Calculated properties

compound; space group; case; functional; remark; result
gaseous SiMe3(SMe); -; name: (methanethiolato)trimethylsilane; G0W0@ωB97X-D3(BJ)//ωB97X-D3(BJ); -; "BE of occupied level 7 (levels counted from the highest, degeneracies grouped) 14.4 eV; BE of occupied level 8 (levels counted from the highest, degeneracies grouped) 14.6 eV; BE of occupied level 9 (levels counted from the highest, degeneracies grouped) 15.0 eV; BE of occupied level 10 (levels counted from the highest, degeneracies grouped) 15.8 eV"
cubic Zn7MgSe8; F-43m, No. 216; substitutional niobium on the zinc site (Nb_Zn), ordered-alloy cell, site 4b, Se coordination number 4, mean interatomic distance to these Se atoms 2.47 Å; DFT-HSE06; -; lower limit of the stable charge states 0.00 e
aqueous conversion of [Mn(C3H2O4)(OH)(H2O)3]⁻ (trigonal bipyramidal, sextet, ligand bound by 1 carboxyl O) to [Mn(C3H2O4)(OH)(H2O)2]⁻ (trigonal bipyramidal, sextet, ligand bound by 2 carboxyl O); -; "balanced by liquid water; ligand, in any protonation state: malonate"; PBE0-D3(BJ)/SMD//B3LYP-D4 with no outer waters; not checked against measurements; Gibbs energy change under standard-state conditions at 25 °C -14.5 kJ/mol
third transition state in the aqueous cleavage of the Si-N bond of SiF2-NH in the ring SiF2NH(SiH2NH)3 (a cluster model of silicon nitride) by OH⁻; -; "3 further explicit waters, etchant at 1 mol/L, associative path; at this point: H transfer"; ωB97M-V/SMD//B3LYP-D4; -; "WBI of the Si–N bond to the leaving group 0.55; IAO charge on the central Si atom 1.87 e; IAO charge on the leaving N -1.03 e"
indium-doped zinc blende Zn0.67Mg0.33O, 4.17% of cation sites, with vacancy compensation on 2.08% of cation sites; -; zero pressure, one Zn29Mg16In2O48 SQS; DFT (LDA); not checked against measurements; lattice parameter a 4.519 Å
α-cristobalite SiO2(101) with 4.9 single silanols per nm²; -; "reaction O-BH2* + NH3 → O-BH(NH2)* + H2 (co-reactant's ligand exchange; following O-H* + BH3 → O-BH2* + H2; the grafted B is bonded to one O of the surface), 1.63 nm² cell"; transition-state theory on RPBE//r2SCAN+rVV10; r2SCAN+rVV10 missed its lab check on barriers; "log10 reaction rate (s⁻¹ per free site, from the gas, 1 Torr, 300 °C) -2.1; log10 reaction rate (s⁻¹ per free site, from the gas, 1 Torr, 400 °C) -1.7; log10(kf/s⁻¹) at 100 °C starting from the adsorbed pre-reaction complex -1.5; log10(kf/s⁻¹) at 200 °C starting from the adsorbed pre-reaction complex 1.4; log10(kf/s⁻¹) at 300 °C starting from the adsorbed pre-reaction complex 3.3; log10(kf/s⁻¹) at 400 °C starting from the adsorbed pre-reaction complex 4.6"
alpha-Al2O3; -; pair made of substitutional carbon on the aluminum site and substitutional calcium on the aluminum site (C_Al–Ca_Al), charge -1, spin 1/2, about C1 symmetry, nucleus: O with 3 Al at 1.78 to 1.85 Å, 2.48 Å from the atom with the most spin; r2SCAN on HSE06 geometries; -; "eQV_zz/h at the ¹⁷O nucleus 3.64 MHz; Voronoi spin population of the atom 0.029 electrons"
(111)-oriented germanium in which every top surface atom carries one H atom; -; etch step (*Ge)GeH3 + HF(g) → *GeH + GeH3F(g) (HF breaking the last Ge-Ge back bond), cell area 1.25 nm²; transition-state theory on HSE06-D3(BJ)//r2SCAN+rVV10; r2SCAN+rVV10 missed its lab check on barriers; "log10 reaction rate (s⁻¹ per free site, from gas, 1 Torr, 25 °C) -25.9; log10 reaction rate (s⁻¹ per free site, from gas, 1 Torr, 250 °C) -13.7; log10 reaction rate (s⁻¹ per free site, from gas, 1 Torr, 600 °C) -7.1; log₁₀[k(25 °C)/s⁻¹] for reaction from the adsorbed complex -18.8"
reaction Ir(EtCp)(cod)* → Ir(cyclo[CCH2CH2CHCHCH2CH2CH])(EtCp)* + H* on Ir(211) precovered with 7.7 NH per nm²; -; 1.82 nm² cell, cod: 1,5-cyclooctadiene; harmonic transition-state theory on optB88-vdW//rev-vdW-DF2; "the same calculation in rev-vdW-DF2 missed its lab check on clean surfaces' barriers; any barrier to entering the layer is left out; may be too fast, as any rise to the separated fragments isn't counted"; log10 of the reactive uptake coefficient at 300 °C, excluding site blocking by the layer -1.7
Se_Cu substitutional defect at the Σ5(210)[001] STGB in fcc Cu; -; 1 Se atom per 0.14 nm² of GB, loaded normal to the GB at 0 K, lateral dimensions fixed, 30-site bicrystal, minimum width 3.6 Å, GB spacing 12 Å, strain relative to the clean bicrystal length, tension positive; DFT-PBEsol; -; "normal stress at 0% strain -6.8 GPa; normal stress at 3% strain -1.1 GPa; normal stress at 6% strain 3.3 GPa; normal stress at 9% strain 7.4 GPa; normal stress at 10.5% strain 8.9 GPa"
the reaction Cu(CF3C(O)CC(CF3)O)(cod)* → Cu(cod)* + CF3C(O)CC(CF3)O* on Al/Cu-terminated θ-CuAl2(101); -; cod: 1,5-cyclooctadiene; optB88-vdW//rev-vdW-DF2; "the same calculation in rev-vdW-DF2 missed its lab check; the saddle has no imaginary mode on a rigid slab"; forward barrier Ea,fwd, referenced to the adsorbed reactant 0.25 eV
the gas-phase dissociation BBr3(NHMe2)⁻ (in loosely held pieces) → BBr2(NHMe2) + Br⁻; -; -; ωB97M-V//ωB97X-D3(BJ); not checked against measurements; dissociation energy at 0 K 1.32 eV
gaseous SeMe(tBu); -; name: (tert-butyl)(methyl)selenium; binary-encounter-Bethe (BEB) theory on G0W0 levels//ωB97X-D3(BJ); not checked against measurements; "electron-impact TICS at 70 eV 19.9 Å²; electron-impact TICS at 100 eV 18.9 Å²; electron-impact TICS at 200 eV 14.5 Å²; electron-impact TICS at 500 eV 8.31 Å²; electron-impact TICS at 1000 eV 4.98 Å²"
ZnO (wurtzite), Zr content 4.17% of cation sites, compensating cation vacancies 4.17% of cation sites; -; zero pressure, one Zn44Zr2O48 SQS; DFT (LDA); not checked against measurements; "static relative permittivity εr normal to c at constant strain 9.61; κ33 (static, fixed strain) 11.25"
zinc-blende GaP; F-43m, No. 216; substitutional tantalum on the gallium site (Ta_Ga), spin magnetic moments of 0 and 1 μB in charge states +2 and +1, respectively; DFT-HSE06; such values missed their lab check; FWHM at 0 K of the luminescence from electron capture by a centre of charge +2 0.15 eV
unsupported 6-cation-layer ZrO2 (110) slab cleaved from the tetragonal P42/nmc phase; -; indices for (a, b, c) = (3.6, 3.6, 5.2) Å, 1 HCl(ads) per 26 Å² on each side; r2SCAN+rVV10; "not checked against measurements; it may have no barrier to the lower form; sensitive to the arrangement of H; only metastable"; "mean bond distance of OH bridging 2 cations on the side with the lower vacuum level 2.08 Å; average Bader charge q(OH) at sites with 2 nearest-neighbour cations on the face of lower vacuum level -0.64 e"
cubic MgO; Fm-3m, No. 225; substitutional hafnium on the magnesium site (Hf_Mg), charge state +1, 1 unpaired electron, free-carrier scattering neglected, defect concentration 1 × 10²⁰ cm⁻³; r2SCAN + T-matrix and Boltzmann transport; "this method missed its lab check on dopants that give free carriers; the defect's scattering is probably a little low; leaves out scattering by the defect's spin or reorientation"; "reduction in lattice thermal conductivity at 300 K 38 %; defect contribution to the thermal resistivity at 300 K 12 m K/kW"
0.781 at.% Be-substituted Si (Fd-3m, impurity density 3.9×10²⁰ cm⁻³); -; periodic charge-neutral doping, pristine r2SCAN lattice constants, SOC not included; TASK on r2SCAN geometries; "not checked against measurements; the mass is rough, as the band is strongly mixed"; Fermi velocity relative to that of the undoped band, corrected for supercell zone folding 0.91
perovskite (BaZrO3)_8 cell with Bi occupying 1 and Na occupying 1 of the Ba positions; -; lowest-energy config. found, stress = 0, SG Pm, pseudocubic a ≤ b ≤ c, single domain, 0 K, const. strain; DFT (LDA); "the same calculation in r2SCAN+rVV10 missed its lab check; the cell is polar, so this may be a frozen ferroelectric's response"; "static relative permittivity εr (lowest principal value) 40.5; principal static dielectric constant ε2 (ε1 ≤ ε2 ≤ ε3) 42.1; largest principal zero-frequency dielectric constant 51.0"
β-Si3N4(0001) with 6.0 OH and 6.0 NH per nm²; -; gain peak (mostly the bend of NH bonded to two Si) in the infrared difference spectrum (after less before, reacting groups only, field normal to the surface, 20 cm-1 line width) of the step O-H* + HfCl4 → O-HfCl3* + HCl, 1.5 nm² cell; r2SCAN+rVV10; "such values missed their lab check in r2SCAN+rVV10; the product may have lower forms"; harmonic frequency 1190 cm^-1
amorphous In-Ga-Zn oxide (In:Ga:Zn = 3:1:1); -; "O atom (bonded to 3 In and 1 Ga; 3.48 Å from the defect) at an O vacancy with one H 2.8 Å away (charge -1; as H on metal; the missing O was bonded to 3 In and 1 Ga; the metals nearest to the vacant site are Ga at 1.4 Å, In at 2.0 Å, In at 2.5 Å, In at 3.6 Å and Ga at 3.9 Å)"; DFT-r2SCAN; "not checked against measurements; a learned potential made the glass; metals trap two of the electrons, and in HSE06 such forms are almost never as stable as charge +1; without the cell's charged background, about 0.2 eV higher per unit of positive charge; with the core hole its sign may differ"; "initial-state O 1s core-level binding energy shift relative to the O average in the defect-free film 0.35 eV; initial-state oxygen 1s core-electron binding energy minus that of the same atom without the defect -0.07 eV"
monoclinic HfO2; -; pair made of substitutional lutetium on the hafnium site and substitutional tantalum on the hafnium site (Lu_Hf–Ta_Hf), most stable geometry for each charge state; DD-r2SCAN; not checked against measurements; "relaxation volume ΔV_rel of the 0 charge state 1.2 Å³; formation energy sensitivity to equibiaxial tensile strain in the (001) plane for the defect with charge 0, ∂E_form/∂ε -20 meV/%; dE_f/dε (uniaxial stress ∥ [100], tensile ε > 0, q = 0) -8 meV/%"
hexagonal PtMg3; P6_3cm, No. 185; at the r2SCAN equilibrium geometry; DFT-PBEsol; -; "ballistic conductance per unit area across the (0001) plane 0.546 ×10¹⁵ S/m²; ballistic conductance per unit area across the (10-10) plane 0.523 ×10¹⁵ S/m²; ballistic conductance per unit area across the (11-20) plane 0.534 ×10¹⁵ S/m²; ballistic conductance per unit area across the (10-11) plane 0.560 ×10¹⁵ S/m²"
cubic TiN; Fm-3m, No. 225; vacancy-assisted cadmium migration, substitutional on the N site, paired with V_N; PBEsol on r2SCAN geometries; "not checked against measurements; activation energies built on it missed their lab check"; "migration energy for three-dimensional diffusion 3.24 eV; highest transition-state energy among the impurity hops, referenced to the ground-state impurity–vacancy complex 1.78 eV"
cubic C; Fd-3m, No. 227; substitutional gold impurity (Au_C), q = 0, S = 3/2, approximately Td symmetry; r2SCAN on HSE06 geometries; -; "net spin magnetization summed over all Au sites 0.62 electrons; net spin magnetization summed over all C sites 2.38 electrons"
[Mo(C6H4O2)(OH)2(H2O)2] dissolved in water; -; "distorted octahedral, triplet, ligand bound by 2 phenolic O; ligand, in any protonation state: catecholate"; ωB97M-V/SMD//B3LYP-D4 with no outer waters; -; "highest occupied MO energy -7.582 eV; LUMO level (possibly a diffuse orbital) 0.239 eV; implicit-solvent free energy of solvation -170.5 kJ/mol; μ 12.88 D"
Hf(NMe2)4 adsorbed on amorphous Ta2O5 with 4.7 OH per nm²; -; adsorbed without dissociation, 0.79/nm²; r2SCAN+rVV10; "one small patch, and a learned potential made the glass; the surface is metastable, as it has a lower form; at best metastable, as a reacted form is lower in r2SCAN+rVV10"; "closest bonding distance of adsorbate Hf to surface O 2.20 Å; closest bonding distance of adsorbate N to surface Ta 2.18 Å; largest change in Hf-N bond length on adsorption 0.250 Å; largest change in C-N bond length on adsorption 0.033 Å"
hexagonal Ti; P6_3/mmc, No. 194; C interstitial at the 1/3⟨11-20⟩{1-100} edge dislocation, b = 1/3⟨11-20⟩, ξ ∥ [0001], gliding on (1-100), periodic images of the defect 9.2 Å apart along the line; RPBE on PBEsol geometries; the same calculation in r2SCAN missed its lab check in other metals; Eb to the dislocation, positive if attractive 0.15 eV
clean Al(111) surface; -; "band of the antisymmetric N-C stretch of CH3 bonded to N (mixed with the rock of CH3 bonded to N; the higher in wavenumber of 2 such; one mode per cell) at the reacting site after the step SiMe3* → SiMe2* + Me* (earlier: SiMe3(NMe2) dissociates at its bond to NMe2), 1.1 nm² surface cell"; DFT-PBEsol; "such values missed their lab check in r2SCAN+rVV10; the product may have lower forms"; harmonic frequency 1109 cm^-1
cubic AlNi; Pm-3m, No. 221; helium trapped by the nickel vacancy, He neighbors: 8 Al + 6 Ni, incl. vacancy formation energy, μ(He) from He(g), μ(Ni) from elemental Ni; RPBE on rescaled r2SCAN geometries; not checked against measurements; "solution energy without ZPE correction 2.95 eV; solution energy including r2SCAN zero-point energy 3.04 eV"
OsSi; Pm-3m; free-standing 0.94 nm diameter [100] nanowire, 16 atoms per repeat, as Os8Si8; RPBE on rescaled r2SCAN geometries; "functionals differ widely on its moments; its moments gain little, and may vanish with more k-points"; maximum atomic magnetic moment 0.00 μ_B
(100)-oriented silicon with 13.5 × 10¹⁴ fluorine atoms/cm² added to its bare p(2×2) asymmetric-dimer surface; -; one impact of a neutral 25 eV Xe atom, normal incidence, impact parameters 0.72 Å to F (1.0 Å above the surface) and 1.81 Å to Si (0.2 Å below), slab at 0 K, depth measured from the topmost host atom, positive inward; r2SCAN molecular dynamics; one trajectory, not a mean; "distance from the impinging particle to its closest neighbor after 1.3 fs of simulation time 3.59 Å; distance from the impinging particle to its closest neighbor after 11.6 fs of simulation time 2.99 Å; distance from the impinging particle to its closest neighbor after 22.4 fs of simulation time 2.39 Å; distance from the impinging particle to its closest neighbor after 33.6 fs of simulation time 1.98 Å; distance from the impinging particle to its closest neighbor after 38.6 fs of simulation time 1.94 Å; distance from the impinging particle to its closest neighbor after 47.7 fs of simulation time 2.07 Å"